Simulation summary

r2SCAN+rVV10 predicts that an antiperovskite SnY3C(210) slab has a surface energy of 1.6 J m-2.